Within LAK on r²SCAN geometries, an In atom (bonded to 5 O; 2.83 Å from the defect) at interstitial H (charge -1; as a hydroxyl; nearest metals In at 2.5 Å, In at 2.6 Å, In at 2.8 Å, In at 2.9 Å and In at 3.0 Å) in amorphous In2O3 (remark: such values missed their lab check, which had only other elements; a learned potential made the glass; it may ionize in a larger cell; metals trap two of the electrons, and in HSE06 such forms are almost never as stable as charge +1; includes a lasting rearrangement of the glass) is found to have an indium-115 quadrupolar coupling C_Q of -264 MHz. Within LAK on r²SCAN geometries, an In atom (bonded to 5 O at 2.10 to 2.18 Å) in a-InGaZnO (In:Ga:Zn = 2:1:1) (no defects, quench #8) (remark: such values missed their lab check, which had only other elements; a learned potential made the glass) is found to have an indium-115 quadrupolar coupling C_Q of 221 MHz. An In atom (bonded to 6 O; 3.27 Å from the defect) at interstitial H (charge +1; as a hydroxyl; nearest metals Ga at 2.4 Å, Ga at 2.5 Å, In at 2.6 Å, Ga at 2.9 Å and In at 3.3 Å) in amorphous In-Ga oxide (In:Ga = 1:2) was studied in LAK on r²SCAN geometries (remark: such values missed their lab check, which had only other elements; a learned potential made the glass; includes a lasting rearrangement of the glass), where its indium-115 quadrupolar coupling C_Q equals 192 MHz. Within LAK on r²SCAN geometries, an In atom (bonded to 6 O; 3.93 Å from the defect) at an O vacancy holding one H (charge +1; as H on metal; the missing O was bonded to 2 In, 1 Ga and 1 Zn; nearest metals Ga at 2.1 Å, In at 2.2 Å, Zn at 2.3 Å, In at 2.9 Å and Ga at 3.5 Å) in amorphous In-Ga-Zn oxide (In:Ga:Zn = 2:3:1) (remark: such values missed their lab check, which had only other elements; a learned potential made the glass) is found to have an indium-115 quadrupolar coupling C_Q of -156 MHz.